We ran r²SCAN+rVV10 on C13H14ClN3O3 (space group P-1) and found that its volume per atom is 9.1 Å^3/atom. When BaCa<sub>2</sub>Ag<sub>2</sub> (space group Cmc2<sub>1</sub>) is calculated with r²SCAN, the width of the photon-energy range with hyperbolic dispersion is 0.00 eV and the mean interband ε″ (800–2500 nm) is 37. We ran r²SCAN on TaVPd<sub>14</sub> (space group P4/mmm) and found that its electronic density of states N(E<sub>F</sub>) with SO coupling is 0.91 per eV per atom. When Ag<sub>3</sub>F (space group P2<sub>1</sub>/m) is calculated with r²SCAN, the mean atoms-in-molecules (AIM) charge on Ag is 0.25 e and the mean atoms-in-molecules (AIM) charge on F is -0.75 e. We ran r²SCAN on BaCu<sub>2</sub>F<sub>8</sub> (space group P-1) and found that its saturation magnetisation μ_0M_s is 0.30 T. When AgAu<sub>14</sub>Sn (space group P4/mmm) is calculated with r²SCAN, the D(E<sub>F</sub>) is 0.34 per eV per atom. We ran r²SCAN on Pd<sub>4</sub>Cu<sub>5</sub>Au (space group P4/mmm) and found that its average QTAIM atomic volume of Pd is 15.6 Å3, its average QTAIM atomic volume of Cu is 10.8 Å3 and its average QTAIM atomic volume of Au is 17.7 Å3. We ran r²SCAN on Fe<sub>3</sub>Co<sub>4</sub> (space group R-3m) and found that its modulus of rigidity is 118 GPa, its tensile modulus is 296 GPa, its Poisson coefficient is 0.25, its calculated density is 8.44 g/cm³, its incompressibility K is 200 GPa and its universal elastic anisotropy (A<sub>U</sub>) is 0.51. When Rb3Na2CuP2 (space group P63/mmc) is calculated with r²SCAN+rVV10 shifted to the HSE06 gap, the n<sub>∞</sub> is 2.42, the ion-clamped dielectric constant is 5.87, the n at 589 nm is 3.07, the long-wavelength birefringence is 0.303, the Δn(589 nm) is 0.669 and the direct absorption onset at α = 1 μm⁻¹ is 1.65 eV. When KNd(CO3)2 (space group Pmn21) is calculated with r²SCAN (remark: 4f levels left out), the calculated electronic band gap is 5.01 eV. When C<sub>15</sub>H<sub>14</sub>BrNO (space group P1) is calculated with r²SCAN+rVV10, the E<sub>hull</sub> is 235 meV per atom, the cohesive energy is 4.98 eV/atom and the calculated density is 1.62 g/cm³. When Fe<sub>11</sub>Ge<sub>5</sub> (space group P4/mmm) is calculated with r²SCAN, the saturation magnetisation μ_0M_s is 1.67 T and the spin polarization P at the Fermi energy is -18 %. We ran r²SCAN on ordered CaSe<sub>0.5</sub>S<sub>0.5</sub> (space group P4/mmm) and found that its n(Se 4p) per atom summed over filled states is 5.4, its mean energy of the filled selenium 4p states measured from the valence band edge is -1.51 eV, its n(S 3p) per atom summed over filled states is 5.4 and its mean energy of the filled sulfur 3p states measured from the valence band edge is -1.44 eV. We ran r²SCAN on YPtAl<sub>4</sub>Ge<sub>2</sub> (space group R-3m) and found that its unscreened Drude plasma frequency ħω_p is 3.68 eV, its smallest eigenvalue of the unscreened plasma frequency tensor is 2.58 eV, its lowest plasmon energy is 16.42 eV, its solar absorptivity of the opaque material is 51 %, its luminous transmittance T<sub>lum</sub> for a 10 nm thin film is 20 % and its width of the photon-energy range with hyperbolic dispersion is 0.00 eV. When TiSnS<sub>3</sub> (space group P2<sub>1</sub>/m) is calculated with HSE, the calculated band gap including spin-orbit coupling is 0.00 eV. We ran r²SCAN+rVV10 on SrMgSbI (space group R-3m) and found that its principal component of the electric field gradient at the iodine site is -1.07 ×10²¹ V/m², its electric field gradient asymmetry η at the iodine nucleus is 0.00, its magnitude of the I quadrupole coupling constant is 17.9 MHz and its highest I NQR frequency is 5.36 MHz.